Calculated properties

formula & case & functional & remark & vacancy binding energy, E$_{b}$, with a neighbouring Ta vacancy (positive if attractive) [eV] \\
\hline
Al on Ta's site in amorphous Ta50Si20N30 & mean over sites & DFT (r2SCAN) & not checked against measurements; a learned potential made the glass; sites were chosen for an easy hop of the host's atom & 0.07 \\
Na substituted at the Ta position in non-crystalline Ru$_{50}$Ta$_{50}$ & sample mean, one value per site & PBEsol on r²SCAN geometries & not checked against measurements; a learned potential made the glass; some hops differ from the host atom's; only 1 site gave a value; sites were chosen for an easy hop of the host's atom & 0.17 \\